Simulation summary

| compound | system | method | remark | In 3d core-level binding energy shift relative to the In average in the defect-free film [eV] |
|---|---|---|---|---|
| amorphous InGaZnO4 quenched at 270 K/ps | In atom (with a share of the trapped electrons; neighbours O at 2.06, 2.15 and 2.23 Å; nearest metal Ga at 2.57 Å; 3.79 Å from the defect) at interstitial H (charge -1; as a hydroxyl; nearest metals Zn at 2.6 Å, Zn at 2.7 Å, Zn at 2.8 Å, In at 2.9 Å and In at 3.3 Å) | LAK ΔSCF on r²SCAN geometries | not checked against measurements; a learned potential made the glass; metals trap two of the electrons, and in HSE06 such forms are almost never as stable as charge +1; includes a lasting rearrangement of the glass; without the cell's charged background, about 0.2 eV higher per unit of positive charge | -0.20 |